Calculated properties

o-Hf0.5Zr0.5O2 (Pca2₁, polar), (101) film, +3% biaxial strain, one Hf16Zr16O64 SQS / DFT (r2SCAN) (remark: not checked against measurements) / a-axis lattice parameter: 5.296 Å / lattice constant b: 5.202 Å / lattice parameter c: 5.083 Å